First-principles data

ordered CuIn0.5Al0.5O2 (space group P-3m1, #164) was studied in GGA-PBEsol, where its elastic stiffness coefficient c33 equals 451.4 GPa, its elastic stiffness coefficient c44 equals 25.81 GPa, its Hill-averaged Poisson ratio equals 0.354, its aggregate compressional wave velocity VP equals 6.075 km s⁻¹, its transverse acoustic velocity vT in polycrystalline form equals 2.889 km s⁻¹ and its Debye temperature ΘD from the average sound velocity equals 425.9 K.
Within GGA-PBE, TaNbMo3 (space group R3m) is found to have an elastic stiffness coefficient c33 of 311.7 GPa, an elastic stiffness coefficient c44 of 108.6 GPa, a Hill-averaged Poisson ratio of 0.324, an aggregate compressional wave velocity VP of 5.612 km s⁻¹, a transverse acoustic velocity vT in polycrystalline form of 2.866 km s⁻¹ and a Debye temperature ΘD from the average sound velocity of 374.3 K.
Within GGA-PBE, HfTi2N3 (space group P-3m1, #164) is found to have an elastic stiffness coefficient c33 of 459.6 GPa, an elastic stiffness coefficient c44 of 190.3 GPa, a Hill-averaged Poisson ratio of 0.232, an aggregate compressional wave velocity VP of 7.606 km s⁻¹, a transverse acoustic velocity vT in polycrystalline form of 4.491 km s⁻¹ and a Debye temperature ΘD from the average sound velocity of 679.7 K.
Within rVV10, ordered Ta0.25Nb0.75S2 (space group P-3m1, #164) is found to have an elastic stiffness coefficient c33 of 53.21 GPa, an elastic stiffness coefficient c44 of 14.38 GPa, a highest zone-center phonon frequency of the computed cell of 370.8 1/cm, a formation energy referenced to the P-3m1 phases of TaS2 and NbS2 of -2.151 meV per atom and a Hill-averaged Poisson ratio of 0.237.
Zr4AuP (space group P4/mcc, #124) was studied in GGA-PBEsol, where its elastic stiffness coefficient c33 equals 198.3 GPa and its elastic stiffness coefficient c44 equals 78.61 GPa.
Within GGA-PBEsol, AgInSe2 (space group P3m1, #156) is found to have an elastic stiffness coefficient c33 of 73.98 GPa and an elastic stiffness coefficient c44 of 8.41 GPa.
TaSiC2 (space group P6_3mc, #186) was studied in GGA-PBEsol, where its elastic stiffness coefficient c33 equals 350.2 GPa and its elastic stiffness coefficient c44 equals 70.49 GPa.
ordered Sn0.5Ge0.25Si0.25 (space group P-4m2, #115) was studied in GGA-PBEsol, where its elastic stiffness coefficient c33 equals 87.08 GPa, its elastic stiffness coefficient c44 equals 42.49 GPa, its Hill-averaged Poisson ratio equals 0.249 and its Vickers hardness (empirical model) equals 5.107 GPa.
HfZr2N3 (space group P-3m1, #164) was studied in GGA-PBE, where its elastic stiffness coefficient c33 equals 414.5 GPa, its elastic stiffness coefficient c44 equals 189.3 GPa and its Hill-averaged Poisson ratio equals 0.246.
Within GGA-PBEsol, LaSi2TaO8 (space group I-4m2, #119) is found to have an elastic stiffness coefficient c33 of 452.1 GPa and an elastic stiffness coefficient c44 of 60.76 GPa.
θ-TaN (space group P-6m2, #187) was studied in GGA-PBE, where its elastic stiffness coefficient c33 equals 807.1 GPa and its elastic stiffness coefficient c44 equals 233.8 GPa.
MgCdZnO3 (space group P3m1, #156) was studied in GGA-PBE, where its elastic stiffness coefficient c33 equals 263.7 GPa and its elastic stiffness coefficient c44 equals 51.39 GPa.